Calculated properties

O vacancy with added H near the interface of SiO<sub>2</sub> on the polar faces of GaN, 2.5 Å into the amorphous SiO2 from interface 1, the Ga face, (0001), of GaN against SiO2 by TASK (remark: one site in one model; shallow levels aren't counted; the passivant doesn't stay bonded at the defect; the defect moves or rebonds away from this site) → stable charge state at the VBM of GaN 3 e, stable charge state at the CBM of GaN -1 e
(0001)-oriented β-Si<sub>3</sub>N<sub>4</sub> with surface concentrations of 6.0 × 10¹⁴ NH<sub>2</sub>/cm² and 6.0 × 10¹⁴ NH/cm², Hf atom (in a molecule with no bond to the surface; bonded to 4 N) of intact adsorbed Hf(NEt2)4, coverage 0.67 per nm² by PBEsol ΔSCF on r2SCAN+rVV10 geometries (remark: its lab check passed, but had no case like this; its calibration, in a metal, may not carry over; less sure for a transition metal in a compound) → Hf 4f7/2 binding energy (referenced to the vacuum level of the adsorbate-free surface, calibrated to one measured line) 19.17 eV
an O vacancy near the interface of amorphous Al2O3 on amorphous SiO2, 0.9 Å into the amorphous SiO2 from interface 1, total charge 0, reaction: Si-Si + H2O → Si-OH + H-Si by HISS (remark: one path at one site in one model; an end point may not be fully relaxed; the path dips below its end; the products have a lower arrangement; not checked against measurements) → final-state energy, E<sub>FS</sub>, with the bare neutral site and H<sub>2</sub>O in the gas phase as the energy zero 0.51 eV
4H-carborundum, Al<sub>Si</sub>-Va<sub>C</sub> associate, 4H polytype, charge -2, Cs symmetry, local vibrational mode: the 2nd highest of 3, mostly of atoms other than the defect's Al, in a phonon gap by r2SCAN (remark: its lab check passed, but had no case like this) → mode frequency (harmonic) 674 1/cm
cubic gallium monoarsenide, Mg<sub>Ga</sub>-N<sub>As</sub> associate, in its lowest form at each charge by HSE06 → lowest principal value of the force dipole tensor at defect charge q = -1, Fermi level at the top of the valence band (positive when it dilates the crystal) -12.0 eV, intermediate principal value of the elastic dipole tensor (positive = expansive) for charge state -1, Fermi level at the VBM -12.0 eV, largest eigenvalue of the defect force-dipole tensor at charge -1, with the Fermi level at the valence band edge (positive when the defect expands the lattice) -9.0 eV
Si-Si cleavage step of SiGe etching by aqueous HF (modeled with the Si(OH)<sub>3</sub>-Si(GeH<sub>3</sub>)<sub>3</sub> cluster), 3 further explicit waters, etchant at 1 mol/L, associative path by PBE0-D3(BJ)/SMD//B3LYP-D4 (remark: this method missed its lab check) → G<sub>rel</sub> of the reactant complex (RC) at 25 °C, with the infinitely separated reactants set to zero 11.6 kJ/mol, ΔG‡(TS1) vs. separated reactants (Si–F formation + H transfer, 25 °C) 54.0 kJ/mol, relative free energy ΔG of the adduct IM1 at 25 °C (separated reactants taken as zero) 35.0 kJ/mol, ΔG(TS2, Si–Si cleavage) vs. separated reactants at 25 °C 57.9 kJ/mol, relative Gibbs energy ΔG of INT2 (bond cleaved, incoming group bound to the central atom, 25 °C, separated reactants as zero) 35.3 kJ/mol, G<sub>rel</sub> of the 3rd TS (3 H transfers, T = 25 °C, separated reactants as reference) 40.6 kJ/mol
gaseous TeH(NHtBu), name: (tert-butylamido)hydridotellurium by PBE0-D3(BJ)//ωB97X-D3(BJ) (remark: not checked against measurements) → vertical ionization potential 8.20 eV, AEA (anion consists of loosely bound fragments) 0.56 eV, anion vertical detachment energy (anion consists of loosely bound fragments) 2.39 eV
α-cristobalite SiO2(101) with 4.9 single silanols per nm², band of the bend of OH bonded to Si (one mode per cell) at the reacting site after the step O-H* + HfCp(NMe2)3 → O-Hf(NMe2)3* + CpH, 1.6 nm² cell by PBEsol (remark: such values missed their lab check in r2SCAN+rVV10; the product may have lower forms) → harmonic normal-mode frequency 1305 1/cm